Simulation summary

1. Cu₂(PO₄)F in C2/c, #15: DFT-r2SCAN density 4.65 g/cc, decomposition energy ΔEd (compound minus competing phases) -8 meV/atom, energy of cohesion 4.63 eV/atom
2. HfPdGe in Pnma, #62: DFT-r2SCAN ΔEf -0.9 eV/atom
3. MgV2H6 in I4/mmm: DFT-r2SCAN atomic volume 7 Å³ per atom
4. CoZn₆P₄ in P4̄3m, #215: DFT-r2SCAN density 5.26 g/cc, decomposition energy ΔEd (compound minus competing phases) 223 meV/atom, energy of cohesion 2.52 eV/atom, density of states at the Fermi level 0.19 per eV per atom